Simulation summary

| compound | space group | case | theory | computed Eg [eV] | measured |
|---|---|---|---|---|---|
| tetragonal RbH8InN4 | P4/n, no. 85 | -0.75% biaxial strain in the (001) plane | PBE0@PBE | 4.6 | - |
| trigonal ordered GaTe0.125Se0.875 | P3m1, no. 156 | -2.4% biaxial strain in the (0001) plane | optB88-vdW | 0.3 | - |
| tetragonal SnCdTl2Te4 | I-42m, no. 121 | - | GLLB-SC | 1.0 | - |
| orthorhombic ordered Sn0.25Si0.25Ge0.5 | Pmm2, no. 25 | -3% biaxial strain in the (010) plane | PBEsol | 0.0 | - |
| tetragonal CrWN | P4/nmm, no. 129 | +1% uniaxial strain along [110] | PBEsol | 0.0 | - |
| ordered W0.5Mo0.5Te2 | - | ultrathin sheet | PW91 | 0.0 | - |
| tetragonal RuZrSr2O6 | P4/mmm, no. 123 | started as P4mm | HSE06 | 0.0 | - |
| tetragonal TiHfPb2O6 | I4/m, no. 87 | -0.8% biaxial strain in the (001) plane | HSE06 | 3.4 | - |
| tetragonal Hf2PbCaO6 | P4/mmm, no. 123 | - | PBE | 2.9 | - |
| rock-salt potassium chloride | Fm-3m, no. 225 | - | GW (G0W0@PBE) | 8.3 | band gap 8.7 eV (single crystal, direct) |
| tetragonal VPbGe2 | P-4m2, no. 115 | on the lattice of PbSiGe2 | PBEsol | 0.0 | - |
| ordered GeS0.5Se1.5 | - | ultrathin sheet | PBE | 0.0 | - |
| cubic barium zirconate | Pm-3m, no. 221 | - | WC | 3.1 | band gap 5.3 eV (cubic perovskite) |
| monoclinic InSc2N3 | C2/m, no. 12 | +1.6% biaxial strain in the (001) plane, other dimensions held | LDA | 0.8 | - |
| monoclinic Al9Ru2 | P2_1/c, no. 14 | - | r2SCAN+rVV10 | 0.0 | - |
| Co2Ru3Si10 | I4/mmm | - | r2SCAN+rVV10 | 0.0 | - |
| BaCaTi2O6 | P4/mmm | -1.6% uniaxial strain along [110] | PBE | 1.8 | - |
| monoclinic TiSnPb2S6 | Pm, no. 6 | - | LDA | 0.0 | - |
| monoclinic Si2GeN4 | P2_1/m, no. 11 | -1% uniaxial strain along [010] | HSE06@PBE | 5.3 | - |
| orthorhombic PbCaPI | Pmm2, no. 25 | - | PBE | 0.0 | - |
| BiAl3O6 | R3 | - | HSE06@PBE | 3.9 | - |
| trigonal ZrHf4S2Se8 | P-3m1, no. 164 | at 6 GPa | LDA | 0.0 | - |
| hexagonal Mo2TiC3 | P-6m2, no. 187 | +4.5% biaxial strain in the (0001) plane | r2SCAN | 0.0 | - |
| hexagonal germanium carbide | P6_3/mmc, no. 194 | at 1.5 GPa | r2SCAN+D3(BJ) | 0.4 | - |
| monoclinic Ag5LaBa2S6 | C2/m, no. 12 | +2.4% biaxial strain in the (001) plane | PBEsol | 1.3 | - |
| trigonal bismuth scandate | P3m1, no. 156 | - | r2SCAN | 1.8 | - |
| KNa3In2Al2 | P-4m2 | +1% uniaxial strain along [110], other dimensions held | PBE+D3 | 0.0 | - |
| monoclinic ZrSi3Ge4 | Cm, no. 8 | - | r2SCAN | 0.0 | - |
| PbSrZr2O6 | P4/mmm | - | HSE06@PBE | 4.5 | - |
| rhombohedral SnZnMgGeO6 | R3, no. 146 | - | HSE06@PBE | 4.2 | - |
| rhombohedral NbVLi2O6 | R3, no. 146 | - | revTPSS | 2.7 | - |
| trigonal ordered CdS0.5Se0.5 | P3m1, no. 156 | - | revPBE | 0.9 | - |